DFT results

According to HSE06, Ba2Al3 (P-1) has a density of states within about 0.4 eV of the Fermi level of 0.479 states/eV per atom.
According to DD-RSH-CAM, a neutral Br monovacancy (VBr) in Cs2InCrBr6 (Fm-3m) (30-atom cell) (remark: not the ground state) has a calculated widest gap near the Fermi level of 2.368 eV, a calculated gap between filled and empty levels of 2.368 eV, a net spin moment of the cell of 10 μB and a largest spin moment on one atom of 3.740 μB.
According to HSE06, a Ba-on-K substitution (BaK) (site 2 of 2) in ordered KLi2As0.5Sb0.5 (Pmm2) (1 in 8) (remark: doubtful: the moment doesn't fit the electron count, so bands are partly filled on this k-mesh) has a calculated widest gap near the Fermi level of 0.933 eV, a calculated gap between filled and empty levels of 0.000 eV, a net spin moment of the cell of 0.750 μB and a largest spin moment on one atom of 0.142 μB.
According to HSE06, a Sn-on-Sb substitution (SnSb) (site 1 of 2) in ordered GaP0.25As0.5Sb0.25 (P3m1) (1 in 6) has a substitution energy of 0.69 eV.
At the PBEsol level, Sc3AsTe3 (P21/m) shows a lowest optical phonon at the zone centre (negative if imaginary) of 50.45 cm⁻¹.
According to r2SCAN+SOC, the In2AlAs2Sb(100) surface (I-4m2) (6.5 Å film) has an electron affinity of 4.60 eV.
According to HSE06, a Pt-on-Pd substitution (PtPd) in Ca2Pd2Cu (C2/m) (1 in 12) has a density of states within about 0.4 eV of the Fermi level of 0.277 states/eV per atom.
At the PBEsol+SOC level, a (110) slab of tetrataenite (FeNi) (8.7 Å film) shows a magnetic moment of 1.68 μB/atom.
According to r2SCAN+D3(BJ), Hf2VTe6 (C2/m) has a formation energy of -0.77 eV/atom.
According to v2-sregTM, a Pb-on-Al substitution (Pb_Al) in MgV4AlC2 (P-6m2) (1 in 4) has a density of states within about 0.4 eV of the Fermi level of 0.655 states/eV per atom.
At the r²SCAN level, Mg2InRu3Co6C3 (C2/m) shows a density of states within about 0.4 eV of the Fermi level of 0.552 states/eV per atom, a spin polarisation near the Fermi level of -52.15 % and a largest spin moment on one atom of 1.072 μB.
According to LDA, a Ni-on-Cr substitution (NiCr) (site 1 of 2) in MoCrC2 (P-3m1) (1 in 8) has a density of states within about 0.4 eV of the Fermi level of 0.537 states/eV per atom.
According to r²SCAN, a Ti-on-Hf substitution (TiHf) (site 1 of 3) in Hf5RuZn4 (P4/mmm) (1 in 20) has a lattice constant a of 3.257 Å, a lattice constant c of 16.37 Å, a mean distance from the doped site to its 8 nearest neighbours of 2.757 Å and a change in volume per atom of -0.636 %.
At the PBEsol level, the BaMgGe(110) surface (P213) (15.3 Å film) shows an electron affinity of 2.36 eV.
According to HISS, the Nb2Rh5Pt5(100) surface (C2/m) (10.4 Å film) has a calculated band gap of 0.00 eV.
At the HSE06 level, ordered In0.2Ga0.8P0.8As0.2 (R3m) shows a calculated band gap of 1.77 eV.
According to mBEEF, Sc4InSnC2 (P-6m2) has a density of states within about 0.4 eV of the Fermi level of 0.346 states/eV per atom.
According to PBEsol, Mn2Fe4Co (R3m) (remark: doubtful) has a formation energy of 0.04 eV/atom.
According to HSE06, the orthorhombic MnNiGe(010) surface (Pnma) (5.4 Å film) has a work function of 4.65 eV.
According to HSE06, a neutral Al monovacancy (VAl) in ordered CuIn0.5Al0.5SSe (C2) (32-atom cell) (remark: doubtful: the moment doesn't fit the electron count, so bands are partly filled on this k-mesh) has a calculated widest gap near the Fermi level of 1.227 eV, a calculated gap between filled and empty levels of 0.000 eV, a net spin moment of the cell of 2 μB and a largest spin moment on one atom of 0.221 μB.
At the HSE06 level, the ScSbTe(100) surface (I4/mmm) (4.1 Å film) shows a calculated band gap of 1.30 eV.
According to r²SCAN, Re substituting for Mn in LaYMn4Si4 (P4/mmm) (1 in 12) has a substitution energy of -0.21 eV.
According to r²SCAN, a neutral Al monovacancy (VAl) (site 3 of 6) in GaAl6P6As (R3m) (42-atom cell) has a mean outward shift of the defect site's first shell of neighbours of 0.023 Å and a largest shift of a host atom of 0.031 Å.
According to TM, the Hf2NbAl(010) surface (Cmcm) (4.9 Å film) (remark: doubtful: it includes the strain energy of another functional's geometry) has a surface energy of 2.43 J/m2.